First-principles data

With r²SCAN+rVV10, we obtain for the reaction PH3(g) + H* → PH2* + H2(g) (exchange with a surface group; the two bonds swap partners) at a surface Si atom on hydrogen-covered silicon (110) surface (surface cell area 1.25 nm²) a length of the new P-Si bond in the product of 2.28 Å.